Calculated properties

With HSE (32% exact exchange), we obtain for Se in strained Al48N48 (ε = +1.8%) a ΔE_mix (unstrained binary reference) of 5 meV per cation.
With HSE (32% exact exchange), we obtain for Sn in strained Al39Ga9N48 (ε = +1.5%) a ΔE_mix (unstrained binary reference) of 8 meV per cation.
Calculations on Sn in Al12Ga36N48 at +1% strain with HSE (32% exact exchange) yield a ΔE_mix (unstrained binary reference) of 2 meV per cation.
Calculations on Sn in Al36Ga12N48 at +1.5% strain with HSE (32% exact exchange) yield a ΔE_mix (unstrained binary reference) of 9 meV per cation.
Calculations on Sn-doped Al31Ga16B1N48 with HSE (32% exact exchange) yield a ΔE_mix (unstrained binary reference) of 44 meV per cation.
With HSE (32% exact exchange), we obtain for S in Al16Ga30In2N48 at +0.6% strain a ΔE_mix (unstrained binary reference) of 23 meV per cation.